| crystal | symmetry | system | functional | remark | result |
|---|---|---|---|---|---|
| magnesium monoxide | - | oxygen divacancy (V_O–V_O), charge +1, spin 1/2, about D2h symmetry, nucleus: O with 6 Mg at 2.09 to 2.13 Å, 2.09 Å from the atom with the most spin, mean of 8 alike | r2SCAN on HSE06 geometries | in a test radical the isotropic part was over 25% off the all-electron value | isotropic ¹⁷O hyperfine coupling a -10.7 MHz; axial ¹⁷O hyperfine coupling b (A∥ = a + 2b) -2.41 MHz |
| Σ43 (761)[-111] symmetric tilt grain boundary in diamond-cubic Si | - | - | GGA-PBEsol | from thin grains and few k-points, so it can be tenths of an eV off; may depend on the cell's size | computed band gap 0.63 eV |
| reaction AlBrI(g) + e⁻ → AlI⁺(g) + Br(g) + 2e⁻ | - | - | B2GP-PLYP-D3(BJ)//ωB97X-D3(BJ) | not checked against measurements | thermochemical threshold energy at 0 K 11.04 eV |
| lone titanium (Ti) atom on free-standing monolayer hexagonal BN with a single B vacancy whose 3 surrounding atoms are O-substituted | - | - | r2SCAN+rVV10 | not checked against measurements | barrier to pass through the sheet from where it lands 1.77 eV |
| [Ru(C₂H₈N₂)(H₂O)₄]²⁺ in aqueous solution | - | octahedral, singlet, ligand bound by 2 amine N; ligand, in any protonation state: ethylenediamine | ωB97M-V/SMD//B3LYP-D4 with no outer waters | - | intrinsic atomic orbital charge on Ru 0.82 e; intrinsic atomic orbital charge on the ethylenediamine ligand 0.54 e; mean intrinsic atomic orbital charge per water ligand 0.16 e; intrinsic atomic orbital charge on the most positive H 0.434 e |
| Y₅Pd₂In₄ | Pbam, orthorhombic | with b the longest axis and c the shortest | r²SCAN | - | lattice constant a 8.064 Å; lattice constant b 18.218 Å; lattice constant c 3.652 Å |
| a free-standing (101) film of 7 cation layers cut from rutile (P42/mnm) SnO2 | - | bare | r2SCAN on r2SCAN+rVV10 geometries | not checked against measurements | surface energy (mean of both faces) 1.72 J/m2; energy relative to the bulk rutile (P42/mnm) phase 417.6 meV per cation; magnitude of the difference between its faces' vacuum levels 0.00 eV |
| gas-phase ion-pair formation e⁻ + Ti(MeCp)Cl3 → Ti(MeCp)Cl2⁺ + Cl⁻ + e⁻ | - | - | r2SCAN-D4//ωB97X-D3(BJ) | not checked against measurements | thermochemical threshold energy at 0 K 7.69 eV |